At the r2SCAN+D3(BJ) level, rhombohedral SnSrAuAgCl₆ in R3 shows a volume of 28.2 Å³ per atom.
At the PBEsol level, trigonal B₃PAsSb in P3m1 shows a volume of 14.3 Å³ per atom.
According to PET-OMat-S (machine-learned potential), orthorhombic Al₅In in Pmmm (remark: doubtful: it relaxed to a cell whose proportions differ from the given one's by over 8%) has a volume of 18.6 Å³ per atom.
At the PET-OMAD-S (machine-learned potential) level, cubic Pt₄Sc₃YSb₄ in P4̄3m shows a volume of 21.5 Å³ per atom.
At the PBEsol level, tetragonal MoWSrBaO₈ in I4̄ shows a volume of 15.4 Å³ per atom.
According to HSE06, tetragonal YLaMg in I4mm has a volume of 31.8 Å³ per atom.
At the HSEsol level, orthorhombic La₂BaO₄ in Cmcm shows a volume of 17.8 Å³ per atom.
According to MS0, SnSi3 in P-4m2 (at 0.5 GPa) has a volume of 23.2 Å³ per atom.